First-principles data

Task: estimate the DFT (r2SCAN) result for an isolated Os solute atom in OsAl31 [Pm-3m].
Answer: heat of solution of the dopant -1.31 eV, heat of solution of the dopant at saturation 0.82 eV, change of volume by one atom of the dopant -7.9 Å³ and binding energy of the dopant with a vacancy -0.06 eV

Task: estimate the DFT (r2SCAN) result for an isolated Mn solute atom in MnCu47Sn16 [Cm].
Answer: heat of solution of the dopant 0.02 eV, heat of solution of the dopant at saturation 0.28 eV, change of volume by one atom of the dopant 3.6 Å³ and binding energy of the dopant with a vacancy 0.02 eV

Task: estimate the DFT (r2SCAN) result for an isolated In solute atom in Pt11InGe24 [P2/m] (remark: with the In on Ge).
Answer: heat of solution of the dopant 0.24 eV, heat of solution of the dopant at saturation 0.65 eV, change of volume by one atom of the dopant 7.9 Å³ and binding energy of the dopant with a vacancy 0.58 eV

Q: What does DFT (r2SCAN) give for an isolated Ti solute atom in TiAg20Au15 [Pmm2] (remark: with the Ti on Ag)?
A: The heat of solution of the dopant is -0.26 eV, the heat of solution of the dopant at saturation is 0.97 eV, the change of volume by one atom of the dopant is -0.2 Å³ and the binding energy of the dopant with a vacancy is 0.07 eV.